Computed values

Compound; Symmetry; System; Method; Remark; Volume [Å³ per atom]
orthorhombic ordered Hf0.5Zr0.5O2; #59; uniaxial [001] strain of +1.6%; PET-OMat-S (machine-learned potential); -; 12
Hf3ZrO8; Cmmm; -; r2SCAN meta-GGA; -; 11
orthorhombic MnCo2NiC2; #21; -; DFT (PBE); -; 9
monoclinic ordered Mg0.75Zn0.25O; #12; (001) plane strained biaxially by +1.5%; rigid-ion Morse (force field); -; 10
tetragonal WTiO4; #113; -; DFT (PBEsol); -; 11
tetragonal LiAgClBr; #123; (100) plane strained biaxially by +1.2%; DFT (PBE); -; 22
hexagonal Ge3As4; #176; -; DFT (PBEsol); -; 26
hexagonal MoVS4; #187; under 0.5 GPa; vdW-DF-cx; -; 17
orthorhombic BaAg2ZrTe4; #35; -; PET-OMAD-S (machine-learned potential); -; 33
monoclinic Sn2Ge2SSe2Te; #6; -; rev-vdW-DF2; -; 26
tetragonal FeRu; #123; uniaxial [100] strain of +0.5%; DFT (PBEsol); doubtful; 12
Hf3MoN2; Amm2; +1.2% uniaxial strain along [001]; DFT (PBEsol); -; 14